Computed values

## Zr₂Ge, (100)-cut slab, ~8 Å thick, outermost Ge replaced by Sb
HSE results
theoretical band gap: 0.00 eV

## Fe₂Pd₈Ag, (100)-cut slab, ~13 Å thick, indexed on the ordered crystal's axes, outermost Fe replaced by Ru
HSE results
work function: 4.35 eV

## Na₃AuCo₄O₈ (space group Imm2, #44)
r²SCAN results
volume: 10.1 Å³/atom

## Ga3AlAs4 (space group P-4m2)
WC results
theoretical widest gap near the Fermi level: 0.728 eV
theoretical gap between filled and empty levels: 0.728 eV
measured: Ga0.75Al0.25As (alloy, F-43m): band gap = 1.81 eV (film, 300 K, direct, reflectivity)

## Ta₄W₂Mo₃ (space group P3̄m1, #164)
r²SCAN results
volume: 16.6 Å³/atom

## MgGa2SiAs4 (space group I-42m), (100) surface, 11.5 Å film
GGA-PBEsol results
surface energy: 1.16 J/m2

## Pt₂S₃Se (space group Cm, #8), atomically thin sheet, 2-layer
WC results
remark: doubtful
ionization energy: 5.88 eV

## BiSbSeTe₂ (space group Cm, #8), atomically thin sheet, 2-layer
DFT-LDA results
remark: doubtful
ionization energy: 5.75 eV

## BiGaO₃ (space group Pnma, #62)
HSE results
theoretical widest gap near the Fermi level: 3.994 eV
theoretical gap between filled and empty levels: 3.994 eV

## CdSnAsSb (space group Cm)
HSE results
density of states within about 0.4 eV of the Fermi level: 0.048 states/eV per atom

## magnesia (MgO) (space group Ibam, #72), P_O (site 2 of 3), 1 out of 24
r²SCAN results
remark: doubtful: differences from other cells or methods may come from unequal k-meshes, smearings or other settings
largest spin moment on one atom: 0.430 μB

## CoAl₃ (space group P4₂/mnm, #136), (100) surface plane, 12.4 Å thick film
HSE results
work function: 4.30 eV

## Sr₂ZnO₃ (space group C2/c, #15), (001) surface plane, 11.8 Å thick film
DFT-LDA results
electron affinity: 2.73 eV

## Y3Sc4N7 (space group R-3m)
rVV10 results
theoretical gap between filled and empty levels: 0.000 eV

## SnSi₃C₂Ge₂ (space group Fmm2, #42), neutral V_C, 32-atom supercell
r²SCAN results
mean outward shift of the defect site's first shell of neighbours: -0.219 Å

## Cd₃Hg₂ZnS₆ (space group P3m1, #156), neutral V_Cd (site 2 of 3), relative to the pure elements, supercell of 48 atoms
r²SCAN-L results
remark: doubtful: it includes the strain energy of another functional's geometry
defect formation energy: 3.71 eV

## CsLi3TaNb3S12 (space group R-3)
HSE results
theoretical band gap: 0.36 eV

## Cr₃MoC₂ (space group Fmm2, #42)
SevenNet-l3i5 (machine-learned potential) results
bulk modulus: 288 GPa

## PdNi₂ (space group Immm, #71)
EAM (force field) results
bulk modulus: 148 GPa

## AgTlO₂ (space group R3̄m, #166), (112̄0) surface plane, 5.1 Å thick film
r²SCAN results
electron affinity: 4.83 eV

## YSc₂GaN₄ (space group Pm, #6), Mg_Sc (site 2 of 2), 1 out of 8
LMBJ results
net spin moment of the cell: 0.926 μB
largest spin moment on one atom: 0.219 μB

## Nb3V2N5 (space group P-6m2), P substituting for N (next to 3 Nb and 3 V), 1 in 20
r²SCAN results
substitution energy: 2.90 eV

## Ta₅W₂ (space group R3̄m, #166)
EAM (force field) results
volume: 17.3 Å³/atom

## Al₃B₃P₄As₂ (space group Cm, #8), neutral V_Al (site 1 of 3), relative to the pure elements, supercell of 48 atoms
GGA-PBEsol results
defect formation energy: 1.46 eV

## Ti₄RhAg (space group P4/mmm, #123), (110) surface plane, 6.4 Å thick film
HSE results
density of states within about 0.2 eV of the Fermi level: 0.814 states/eV per atom

## tetragonal SrCuO₂, Na_Sr, 1 out of 8
BEEF-vdW results
remark: doubtful: it includes the strain energy of another functional's geometry
substitution energy: 3.83 eV

## Ba4SbBr5 (space group C2/m), (110) surface, 4.7 Å film
DFT-LDA results
theoretical smallest direct gap: 0.738 eV

## SrMgInAl₂ (space group Imm2, #44), neutral Al_Mg, relative to the pure elements, supercell of 25 atoms
SevenNet-l3i5 (machine-learned potential) results
defect formation energy: -0.05 eV

## HfZrS2Se2 (space group C2/m), sheet, 1 layer
optB88-vdW results
electron affinity: 5.36 eV

## ZrNiBi (space group Cmcm, #63), atomically thin sheet, 2-layer
rVV10 results
remark: doubtful
cleavage energy: 0.66 J/m2

## Hf₂Pd₉Bi (space group P4/mmm, #123)
TM results
density of states within about 0.4 eV of the Fermi level: 0.326 states/eV per atom

## Cr₄Ga (space group I4/m, #87)
GGA-PBEsol results
volume: 11.6 Å³/atom